| crystal | space group | case | method | remark | result |
|---|---|---|---|---|---|
| orthorhombic ordered NbAs0.5P0.5 | No. 44 | +1% biaxial strain in the (001) plane, other dimensions held | DFT-PBEsol | doubtful | average DOS within approximately ±0.2 eV of the Fermi level 0.188 states/eV per atom |
| rhombohedral aluminum antimonide | No. 166 | - | DFT-PBEsol | - | average DOS within approximately ±0.2 eV of the Fermi level 0.529 states/eV per atom; Fermi-surface average of v_F 13.42 10⁵ m/s |
| rhombohedral copper aluminum ditelluride | No. 166 | - | DFT-PBE | - | average DOS within approximately ±0.2 eV of the Fermi level 0.469 states/eV per atom; Fermi-surface average of v_F 5.458 10⁵ m/s; Hill shear modulus 27.34 GPa; E_Hill 71.54 GPa; Poisson's ratio ν_H in the Hill approximation 0.308; isotropic aggregate V_P 3.989 km/s |
| TaV3N4 | R-3m | - | DFT (LDA) | - | average DOS within approximately ±0.2 eV of the Fermi level 0.701 states/eV per atom |